* CaLaPtCu (space group F-43m): r²SCAN DOS at the Fermi level 0.64 per eV per atom
* Sc6GaSi2 (space group Immm): r²SCAN DOS at the Fermi level 0.59 per eV per atom
* Zr3Ru3Ge2Si (space group P-62m): r²SCAN DOS at the Fermi level 0.42 per eV per atom
* Sr3Pd2Au2Sn4 (space group Immm): r²SCAN DOS at the Fermi level 0.49 per eV per atom
* La2Ir3Al9 (space group Cmcm): r²SCAN DOS at the Fermi level 0.36 per eV per atom
* La3Ag4In7 (space group C2/m): r²SCAN DOS at the Fermi level 0.44 per eV per atom
* KAuSn3 (space group I4mm): r²SCAN DOS at the Fermi level 0.40 per eV per atom
* dicobalt carbide (space group Pnnm): r²SCAN DOS at the Fermi level 0.46 per eV per atom